Simulation summary

[rev-vdW-DF2] the reaction CCHCHC(CC)CC* → CCHCHCCC* + C2* on Ru(10-11) (remark: this method missed its lab check; the barrier may be far too high, as the path may not begin at the reactant's lowest pose): activation energy (Ea) relative to the adsorbed reactant state = 1.11 eV
[RPBE//rev-vdW-DF2] scission of surface-bound CHC into surface-bound CH and a carbon adatom on Ir(111): activation energy (Ea) relative to the adsorbed reactant state = 0.76 eV
[r2SCAN+rVV10//rev-vdW-DF2] fragmentation of surface-bound SiCl2SiCl3 into surface-bound SiCl3 and SiCl2 on the silicon-terminated (10-11) face of MoSi2 in its hexagonal form (remark: the same calculation in rev-vdW-DF2 missed its lab check): activation energy (Ea) relative to the adsorbed reactant state = 0.40 eV
[rev-vdW-DF2] *CNH → *CN + *H over Mo(321) (remark: this method missed its lab check): activation energy (Ea) relative to the adsorbed reactant state = 1.01 eV
[r2SCAN+rVV10//rev-vdW-DF2] C2H2* → 2 CH* on O-precovered Rh(111) (11.9 O/nm²), 1.01 nm² cell (remark: the same calculation in rev-vdW-DF2 missed its lab check on clean surfaces' barriers; the layer rearranges into a higher form than its reference, and a lower one may exist; the slab's lower magnetic state isn't used): activation energy (Ea) relative to the adsorbed reactant state = 1.45 eV, reverse Ea relative to isolated adsorbed products = 1.30 eV
[r2SCAN+rVV10//rev-vdW-DF2] cyclo[C(CH2CH3)(SiCl2)CHCHCHCH](ad) → C2H5C5H4(ad) + SiCl2(ad) on NiSi(111) (Ni/Si termination) (remark: the same calculation in rev-vdW-DF2 missed its lab check; a lower path, on which other bonds change too, may exist; a much lower path may exist): activation energy (Ea) relative to the adsorbed reactant state = 1.77 eV